DFT results

Formula  Space group  Method  Calculated Eg [eV]
VBi2SbO8  I-4  HSE06  3.70